Relaxed structures from a DFT study of a recoiling Si atom in SiC (P63mc); 4H polytype, on one of the polytype's inequivalent sites, bonded to 4 C, 192-atom cell at 0 K, 68° from pointing at a bonded neighbour, on a line that passes 0.2 Å from the C atom 3.1 Å ahead

They can include metastable forms, forms that only their symmetry keeps from distorting, and reference structures, such as a clean host or a free molecule. Many lattices were held, and may come from another functional. Learned potentials proposed many of the starting structures, and made any amorphous part.

A supercell after a recoil (96 C and 96 Si atoms), relaxed in r2SCAN:
192
Lattice="-9.2314 0 10.075 9.2314 0 10.075 9.2314 10.6595 0" pbc="T T T"
C 6.161 5.344 1.705
C 7.707 7.994 1.735
C 1.556 2.66 1.757
C 9.25 10.653 1.759
Si 4.596 4.478 2.282
Si 6.156 7.124 2.34
Si 0.025 1.769 2.398
Si 3.111 1.8 2.398
Si 7.715 9.763 2.392
C 4.573 4.55 4.112
C 1.531 4.459 4.25
C 3.066 7.15 4.24
C 6.154 7.159 4.221
C 0.037 1.783 4.289
C 3.151 1.842 4.326
C 7.659 4.449 4.265
C 9.234 7.107 4.269
C 4.621 9.791 4.27
C 7.719 9.776 4.285
C 10.808 9.794 4.289
Si 3.047 5.388 4.85
Si 6.094 5.388 4.779
Si -3.061 0.001 4.898
Si 0.029 0.005 4.908
Si 3.129 0.039 4.918
Si -1.517 2.665 4.896
Si 1.578 2.691 4.901
Si 4.696 2.866 4.87
Si 4.61 8.021 4.875
Si 7.692 7.993 4.884
Si 10.778 8.001 4.89
C 4.977 3.755 6.608
C 5.836 5.261 6.605
C 2.965 5.457 6.747
C -6.148 0.011 6.783
C 3.153 0.032 6.806
C 7.719 2.557 6.801
C -1.499 2.662 6.781
C 1.648 2.695 6.785
C -0.016 5.324 6.77
C 9.172 5.28 6.769
C 7.646 7.925 6.771
C 1.523 8.02 6.775
C 4.592 8.049 6.767
C 10.764 7.989 6.774
C 6.178 10.658 6.783
C 9.263 10.653 6.792
Si -4.601 0.881 7.41
Si -1.513 0.885 7.412
Si 1.601 0.901 7.423
Si -3.059 3.543 7.405
Si 9.21 3.507 7.429
Si 0.05 3.558 7.41
Si 3.176 3.731 7.392
Si 7.574 6.09 7.375
Si 10.728 6.201 7.398
Si 1.476 6.265 7.406
Si 4.511 6.292 7.368
Si 9.214 8.849 7.406
Si 3.06 8.906 7.412
Si 6.145 8.879 7.406
Si 12.321 8.88 7.414
Si 4.776 0.799 7.545
Si 6.071 2.85 7.604
C 7.702 0.842 9.323
C -7.686 0.875 9.314
C -4.608 0.879 9.304
C -1.531 0.882 9.305
C 1.554 0.873 9.314
C -3.066 3.545 9.296
C 0.018 3.546 9.304
C 3.116 3.541 9.293
C 9.228 3.521 9.322
C -1.532 6.205 9.293
C 1.532 6.215 9.305
C 4.603 6.207 9.274
C 7.651 6.166 9.272
C 10.738 6.202 9.284
C 13.837 6.201 9.29
C 15.391 8.845 9.307
C 0.006 8.869 9.306
C 3.076 8.88 9.312
C 6.149 8.874 9.301
C 9.214 8.862 9.297
C 12.296 8.855 9.304
C 4.617 0.8 9.418
C 6.16 3.447 9.365
Si 10.779 2.65 9.939
Si -4.607 2.657 9.915
Si -1.528 2.66 9.925
Si 1.558 2.656 9.918
Si -3.072 5.326 9.904
Si 0.002 5.323 9.928
Si 3.078 5.324 9.924
Si 6.125 5.273 9.891
Si 9.207 5.305 9.913
Si 12.286 5.326 9.897
Si -1.528 7.977 9.925
Si 1.541 7.989 9.937
Si 4.614 7.984 9.924
Si 7.674 7.964 9.907
Si 10.751 7.975 9.916
Si 13.841 7.976 9.918
Si 9.233 10.647 9.923
Si 3.087 10.658 9.942
Si 6.161 10.654 9.93
Si 4.607 2.606 9.989
Si 7.715 2.614 9.976
Si 12.299 10.614 9.965
Si 15.403 10.605 9.975
C -6.138 0.012 11.838
C -3.072 0.002 11.822
C 7.711 2.64 11.849
C -4.602 2.677 11.798
C -1.535 2.664 11.815
C 1.544 2.659 11.812
C -0.002 5.326 11.816
C 3.073 5.323 11.814
C 6.141 5.304 11.795
C 9.217 5.323 11.802
C 12.28 5.347 11.768
C 1.544 7.997 11.826
C 4.616 7.988 11.815
C 7.686 7.979 11.8
C 10.755 7.992 11.803
C 13.841 7.998 11.8
C 12.297 10.644 11.843
C 15.405 10.64 11.85
C 9.23 10.653 11.812
C 4.609 2.644 11.859
Si 0.001 1.773 12.445
Si -1.546 4.441 12.438
Si 1.534 4.434 12.445
Si 7.686 4.43 12.442
Si 10.763 4.446 12.431
Si 0.005 7.103 12.449
Si 3.078 7.101 12.448
Si 6.151 7.088 12.434
Si 9.224 7.098 12.436
Si 12.298 7.117 12.423
Si 7.694 9.763 12.441
Si -3.075 1.785 12.454
Si 3.067 1.763 12.468
Si 6.164 1.761 12.471
Si 4.607 4.431 12.453
Si 1.561 9.776 12.467
Si 4.627 9.769 12.455
Si 10.76 9.763 12.453
Si 13.848 9.768 12.455
C -0.003 1.779 14.343
C 1.524 4.437 14.34
C 4.608 4.439 14.347
C 7.69 4.439 14.338
C 3.077 7.103 14.342
C 6.155 7.099 14.334
C 9.229 7.107 14.332
C 4.631 9.771 14.35
C 7.698 9.77 14.338
C 10.767 9.778 14.342
C -3.081 1.797 14.37
C 3.073 1.779 14.357
C 6.169 1.777 14.359
Si 3.076 0.005 14.97
Si -1.542 2.663 14.986
Si 1.532 2.662 14.973
Si 4.62 2.661 14.971
Si -0.023 5.321 14.958
Si 3.065 5.324 14.963
Si 6.149 5.323 14.963
Si 9.224 5.332 14.958
Si 4.618 7.988 14.964
Si 7.693 7.987 14.961
Si 10.759 8.009 14.961
Si 6.162 10.653 14.98
Si 9.235 10.657 14.964
C 3.047 5.314 16.85
C 6.142 5.316 16.849
C 7.709 7.954 16.85
C 1.532 2.652 16.86
C 4.627 2.658 16.857
C 4.611 7.966 16.852
C 6.224 10.539 16.86
C 9.272 10.621 16.852
Si -1.482 0.784 17.492
Si 1.55 0.88 17.491
Si 3.073 3.538 17.482
Si 4.595 6.195 17.475
Si 7.687 6.192 17.476
Si 6.173 8.809 17.484
Si 9.233 8.867 17.484
C 3.077 3.54 19.374
Si 9.248 10.637 20.021

A supercell after a recoil (96 C and 96 Si atoms), relaxed in r2SCAN:
192
Lattice="-9.2314 0 10.075 9.2314 0 10.075 9.2314 10.6595 0" pbc="T T T"
C 1.424 2.642 1.679
C 7.745 8.004 1.706
C 9.224 10.649 1.697
C 3.866 4.51 1.768
Si -0.086 1.763 2.308
Si 6.234 7.14 2.348
Si 7.705 9.764 2.339
Si 2.808 1.621 2.434
Si 5.248 4.619 2.726
C -0.003 1.771 4.208
C 1.559 4.425 4.201
C 3.089 7.084 4.194
C 9.255 7.095 4.226
C 4.625 9.744 4.224
C 7.715 9.755 4.229
C 10.776 9.766 4.222
C 3.043 1.744 4.282
C 6.19 7.08 4.265
C 4.735 4.461 4.436
Si -1.543 2.647 4.831
Si 4.672 2.611 4.768
Si 4.629 7.974 4.844
Si 10.787 7.993 4.845
Si 6.17 10.644 4.83
Si 1.524 2.66 4.873
Si 3.086 5.331 4.851
Si 7.729 7.993 4.859
Si 12.312 10.629 4.888
Si 9.241 10.658 4.851
Si 6.275 5.334 5.005
C 0.017 0.007 6.739
C -1.53 2.655 6.715
C 1.525 2.659 6.743
C 0.016 5.315 6.73
C 9.251 5.33 6.728
C 3.052 5.401 6.721
C 1.531 8.017 6.723
C 4.641 7.961 6.731
C 7.713 7.997 6.742
C 10.775 7.996 6.725
C 3.073 10.635 6.711
C 6.17 10.642 6.714
C 7.617 2.77 6.802
C 12.307 10.619 6.755
C 6.261 5.244 6.862
Si 4.879 2.783 7.001
Si -4.614 0.851 7.293
Si -3.054 3.558 7.304
Si 10.77 6.227 7.333
Si -1.531 0.884 7.354
Si 1.563 0.887 7.393
Si -0.005 3.544 7.378
Si 9.248 3.568 7.374
Si 4.631 6.187 7.392
Si 7.753 6.244 7.409
Si 1.526 6.257 7.372
Si 12.313 8.848 7.391
Si 3.086 8.865 7.357
Si 6.165 8.875 7.362
Si 9.248 8.894 7.371
Si 4.663 0.643 7.507
Si 2.917 3.696 7.488
C 6.484 3.767 7.493
C 6.457 3.733 8.959
C -4.621 0.84 9.174
C -7.7 0.875 9.247
C -3.04 3.559 9.192
C 10.711 6.229 9.201
C 4.632 0.588 9.286
C -1.534 0.886 9.252
C 1.554 0.877 9.279
C 7.68 0.859 9.269
C -0.004 3.538 9.263
C 9.228 3.55 9.256
C 2.885 3.69 9.271
C -1.511 6.193 9.256
C 4.606 6.229 9.265
C 13.84 6.179 9.274
C 1.539 6.258 9.258
C 7.702 6.252 9.276
C 12.294 8.826 9.28
C 15.421 8.812 9.277
C 0.003 8.884 9.258
C 3.08 8.88 9.25
C 6.156 8.889 9.256
C 9.23 8.896 9.261
Si -4.621 2.657 9.521
Si 12.231 5.33 9.766
Si -3.076 0.009 9.858
Si 0.011 0.008 9.887
Si 7.662 2.627 9.857
Si 10.75 2.644 9.861
Si -1.521 2.659 9.864
Si 1.568 2.655 9.916
Si -3.055 5.314 9.875
Si 0.04 5.316 9.875
Si 3.073 5.343 9.917
Si 6.136 5.346 9.856
Si 9.205 5.327 9.883
Si -1.509 7.963 9.889
Si 1.539 8.005 9.881
Si 4.617 8.004 9.881
Si 7.695 8.017 9.887
Si 10.747 7.982 9.878
Si 13.855 7.963 9.888
Si 12.316 10.627 9.923
Si 15.389 10.604 9.929
Si 3.067 10.651 9.862
C 12.002 5.38 11.619
C 7.629 2.655 11.737
Si -4.807 2.798 11.683
C 6.131 5.314 11.737
C -3.09 0.034 11.756
C -0.002 0 11.778
C 1.568 2.645 11.796
C -1.443 2.676 11.757
C 0.124 5.326 11.766
C 3.113 5.346 11.789
C 9.137 5.327 11.766
C -2.767 5.403 11.759
C 13.864 7.926 11.783
C 1.549 7.979 11.77
C 4.622 8.011 11.767
C 7.677 8.004 11.769
C 10.732 7.998 11.766
C 3.035 10.595 11.761
C 12.302 10.617 11.799
C 15.394 10.614 11.801
C 4.608 2.644 11.889
Si 0.054 1.767 12.412
Si 3.119 1.763 12.383
Si 6.097 1.763 12.372
Si -1.344 4.44 12.402
Si 1.62 4.426 12.4
Si 4.617 4.389 12.363
Si 7.63 4.425 12.383
Si 10.623 4.412 12.383
Si 0.041 7.09 12.405
Si 3.094 7.107 12.405
Si 6.144 7.096 12.385
Si 9.205 7.099 12.401
Si 12.257 7.108 12.37
Si 1.512 9.728 12.402
Si 13.847 9.736 12.406
Si 4.609 9.781 12.41
Si 7.696 9.772 12.403
Si 10.758 9.763 12.406
Si -2.888 1.775 12.461
C -3.002 1.732 14.302
C 3.069 1.746 14.302
C 6.173 1.749 14.294
C -0.004 1.772 14.317
C -1.492 4.434 14.305
C 1.571 4.43 14.296
C 4.631 4.449 14.289
C 7.693 4.428 14.284
C 3.091 7.115 14.296
C 6.161 7.1 14.282
C 9.236 7.087 14.292
C 4.624 9.774 14.305
C 7.704 9.751 14.293
C 10.761 9.754 14.297
Si 1.551 2.644 14.904
Si 4.622 2.651 14.866
Si 0.05 5.324 14.923
Si 3.106 5.332 14.902
Si 6.156 5.324 14.904
Si 9.237 5.313 14.915
Si 4.629 7.987 14.924
Si 7.703 7.973 14.915
Si 10.77 7.981 14.911
Si 6.179 10.62 14.941
Si 12.306 10.639 14.903
Si 9.231 10.651 14.926
Si -1.524 2.675 14.968
C -0.02 0.027 16.811
C 1.517 2.649 16.781
C 4.616 2.656 16.782
C 3.083 5.338 16.788
C 6.168 5.332 16.793
C 4.63 7.976 16.817
C 7.719 7.961 16.803
C 6.206 10.572 16.811
Si 1.538 0.878 17.424
Si 3.047 3.553 17.358
Si 4.63 6.2 17.436
Si 7.716 6.198 17.437
Si 9.226 8.895 17.438
Si -1.572 0.903 17.466
Si 6.193 8.823 17.46
C 3.015 3.554 19.226
Si 9.224 10.648 19.957
